| Compound | Symmetry | Method | Density of states within about 0.2 eV of the Fermi level [states/eV per atom] | Mean Fermi velocity [10⁵ m/s] |
|---|---|---|---|---|
| Al3Ni | Pm-3m | DFT-LDA | 0.463 | 7.377 |